Within hybrid DFT (HSE06), RbBr2 (I4/mmm) is found to have a calculated least direct gap of 2.62 eV.